Calculated properties

HSE06@PBE gives the h-BN-type MgO (112̄0) surface (d_slab = 5.2 Å) a calculated smallest direct gap of 4.545 eV. As measured, bulk MgO (rock-salt, Fm-3m) has a band gap of 7.8 eV (approximate).

DFT-LDA gives Au₂ZnSiO₄ (space group P3̄m1) (remark: doubtful: it includes the strain energy of another functional's geometry) a formation energy of -1.18 eV/atom.

HSE06 hybrid DFT gives the Cd₂Zn₃S₃Se₂ (112̄0) surface (space group R3m) (d_slab = 6.0 Å) an ionization potential of 6.60 eV.

r2SCAN meta-GGA gives the (001) surface of TaNb2C3 (space group I4/mmm) (20.2 Å film) a work function of 3.57 eV.

r2SCAN meta-GGA predicts that the MgAg₂ (001) surface (space group Immm) (d_slab = 17.7 Å) has a work function of 4.11 eV.

r2SCAN meta-GGA predicts that chalcopyrite CuInS2 (space group I-42d) has a lattice constant a of 5.523 Å and a lattice constant c of 11.12 Å. Experiment gives it a = 5.528, c = 11.08 Å (chalcopyrite, 298 K).

GGA-PBEsol gives the (110) surface of AgInTe2 (space group I-42d) (9.1 Å film) a surface energy of 0.30 J/m2.

GGA-PBEsol gives a Sn_Nb center in Ti₂NbN₃ (space group I4/mmm) (1-in-5 replacement) a density of states within about 0.4 eV of the Fermi level of 0.436 states/eV per atom.

GGA-PBE gives brunogeierite (GeFe₂O₄) a lattice constant a of 8.446 Å, a density of 5.476 g/cm³, a mean distance to the nearest neighbour of 1.895 Å and a mean distance from Ge to its 4 nearest neighbours of 1.803 Å. In experiments on GeFe2O4 (Fd-3m), a = 8.411 Å (spinel) and the density is 5.51 g/cm³ (brunogeierite, calculated from X-ray cell).

PET-MAD-S 1.6+D3(BJ) (machine-learned potential) gives Cs2TiBrI4Cl (space group Cm) a volume of 38.6 Å³/atom.

DFT-LDA predicts that AlGaN₂ (space group P3m1) has a lattice constant a of 3.124 Å and a lattice constant c of 5.061 Å.

HSE03 gives a 2D sheet of ZnGeCl₆ an ionization potential of 8.61 eV.

GGA-PBEsol predicts that the PtPdSi₂ (010) surface (space group Pmc2₁) (d_slab = 18.0 Å) has a mean distance to the nearest neighbour of 2.405 Å, a distance between the film's outermost nuclei of 16.75 Å and a shortest distance between two atoms of 2.362 Å.

GGA-PBEsol predicts that the GaAlP₂ (112̄0) surface (space group P3m1) (d_slab = 3.9 Å) has an ionization potential of 5.78 eV.

GGA-PBEsol gives HfTiGe₂O₈ (space group Immm) a lattice constant a of 5.931 Å, a lattice constant b of 6.450 Å and a lattice constant c of 6.548 Å.

DFT-LDA predicts that the (0001) surface of dhcp Co (space group P63/mmc) (6.0 Å film) has a magnetic moment of 1.61 μB/atom.

SevenNet-l3i5 (machine-learned potential) gives HfZr₃Ni₇Ge₆ (space group R3̄m) a volume of 14.3 Å³/atom.

GGA-PBEsol gives the (001) surface of AgO (space group I41/a) (4.6 Å film) a work function of 5.59 eV.

DFT-LDA gives scotlandite (PbSO₃) a calculated band gap of 3.22 eV.

GGA-PBE predicts that the Pb₅S₄Se (112̄0) surface (space group R3̄m) (d_slab = 6.3 Å) (remark: doubtful: it includes the strain energy of another functional's geometry) has a surface energy of 0.58 J/m2.

vdW-DF2 gives the ZnGeCSe (112̄0) surface (space group R3m) (d_slab = 5.3 Å) an electron affinity of 4.53 eV.

WC gives the PbZnS₂ (112̄0) surface (space group R3m) (d_slab = 7.8 Å) an ionization potential of 5.16 eV.

SevenNet-l3i5 (machine-learned potential) predicts that Zn₅SSe₃Te (space group Imm2) has a shear modulus (Hill average) of 20.66 GPa and a Young's modulus (Hill average) of 55.29 GPa.

GGA-PBEsol predicts that a Ta_Nb center in TiNbAlC (space group P3̄m1) (1-in-8 replacement) has a density of states within about 0.4 eV of the Fermi level of 0.337 states/eV per atom.